Computed values

Ag16Zn8GeSi7Se32 [I-4], (101) surface
functional: r2SCAN meta-GGA
surface energy σ: 0.32 J m⁻²

Ru [Fm-3m], (331) surface
functional: r2SCAN meta-GGA
E_vac − EF: 4.50 eV
expt.: Ru (hcp, P63/mmc): work function 4.71 eV (298 K)

CaAg₄MgS₄ [#164]
functional: r2SCAN meta-GGA
cell volume per atom: 19.8 Å3/atom

Pd₄Cu₃Sb [#123]
functional: r2SCAN+rVV10
cell volume per atom: 14.2 Å3/atom